DFT-r2SCAN run on Lu3GeS2 (space group Immm), (010) surface finished: surface energy = 0.83 J/m²
r2SCAN+rVV10 run on (01-15) SbPo2Te2 surface (space group R-3m, rhombohedral) finished: surface energy = 0.27 J/m²
r2SCAN+rVV10 run on hexagonal Sb2Te (space group P-3m1), (01-11) surface finished: surface energy = 0.47 J/m²
DFT-r2SCAN run on (170) CaRhSn2 surface (space group Cmcm, orthorhombic) finished: surface energy = 0.82 J/m²
r2SCAN+rVV10 run on (0001) KCu3O2 surface (space group P-3m1, trigonal) (remark: may be polar) finished: surface energy = 0.73 J/m²
r2SCAN+rVV10 run on (210) ordered Sn0.5Ge0.5Sb0.5P0.5 surface (space group P4mm, tetragonal) finished: surface energy = 0.66 J/m²
DFT-PBEsol run on (0001) Tm3O4F surface (space group R-3m, rhombohedral) finished: surface energy = 0.34 J/m²
DFT-r2SCAN run on (101) V3B8 surface (space group Fmmm, orthorhombic) finished: surface energy = 3.03 J/m²
DFT-PBEsol run on (110) HfTiNb3Tc surface (space group P4mm, tetragonal) finished: surface energy = 2.20 J/m²
DFT-r2SCAN run on (103) Sc2RuAl surface (space group P4/mmm, tetragonal) (remark: perhaps lowered by a distortion) finished: surface energy = 1.72 J/m²
DFT-r2SCAN run on (213) Gd2Ta2O5N2 surface (space group I4_122, tetragonal) finished: surface energy = 1.38 J/m²
DFT-r2SCAN run on (110) Cs2Se2S surface (space group Pmc2_1, orthorhombic) finished: surface energy = 0.16 J/m²